Simulation summary

- monoclinic BiF5 (bismuth pentafluoride) (C2/c): r2SCAN+rVV10 electrons per atom (filled shells, Bi 6s) 0.9, band centre from the valence band top (filled shells, Bi 6s) -7.78 eV, electrons per atom (filled shells, Bi 6p) 0.8, band centre from the valence band top (filled shells, Bi 6p) -3.18 eV, electrons per atom (filled shells, F 2p) 5.5, band centre from the valence band top (filled shells, F 2p) -1.33 eV
- triclinic FeV(PO4)2(OH)2 (P-1): HSE06 computed band gap 2.76 eV
- Zr4C2Se (R-3m): r2SCAN electrons per atom (filled shells, Zr 4d) 2.9, band centre from the Fermi level (filled shells, Zr 4d) -2.74 eV, electrons per atom (filled shells, C 2p) 3.3, band centre from the Fermi level (filled shells, C 2p) -3.39 eV, electrons per atom (filled shells, Se 4p) 4.6, band centre from the Fermi level (filled shells, Se 4p) -4.70 eV
- tetragonal Ca2LaAlO (P4/mmm): r2SCAN interband ε2 (0.5 eV) 25, interband ε2 (0.75 eV) 21, interband ε2 (1 eV) 17, interband ε2 (1.25 eV) 17, interband ε2 (1.5 eV) 19, interband ε2 (2 eV) 16